Simulation summary

With PBE+D3(BJ), we obtain for a N-on-Se substitution (NSe) (site 2 of 2) in ordered W₀.₂₅Mo₀.₇₅S₁.₅Se₀.₅ [P3m1, No. 156] (x_N = 25%) a calculated gap between the highest occupied and lowest unoccupied levels of 0.000 eV.
Calculations on a neutral Mg interstitial (Mgᵢ) in ordered Mg₀.₂₅Cd₀.₂₅Zn₀.₅O [P3m1, No. 156] (32 atoms/cell) with HSE06@PBE yield a calculated gap between the highest occupied and lowest unoccupied levels of 0.881 eV.
With rev-vdW-DF2, we obtain for a neutral W vacancy (10-fold site) in W2Mo2STe7 [Pm] (24-atom cell) a calculated gap between the highest occupied and lowest unoccupied levels of 0.000 eV.
With PBEsol+D3(BJ), we obtain for a neutral Al-on-As antisite defect (AlAs) (site 3 of 5) in ordered AlP₀.₃₇₅As₀.₆₂₅ [Pm, No. 6] (32 atoms/cell) a calculated gap between the highest occupied and lowest unoccupied levels of 0.000 eV.